Q: What does r2SCAN give for diffusion of the pair of substitutional Cl and a vacancy on Al sites along the (112)[1-10] symmetric tilt grain boundary in θ-CuAl2 (remark: not checked against measurements)?
A: The defect segregation energy, E_seg, from the CuAl2 bulk to the boundary (negative for attraction) is -0.98 eV.